Bi_V in bcc vanadium metal (1 in 32) was studied in PET-OMAD-S (machine-learned potential), where its substitution energy E_sub equals 0.58 eV.

Within LDA, V_N (q = 0) in ordered Cd0.5Hg0.5C2N2S2 (space group P1, #1) (28-atom cell, from the pure elements) (remark: doubtful: it includes the strain energy of another functional's geometry) is found to have an E_form of 3.18 eV.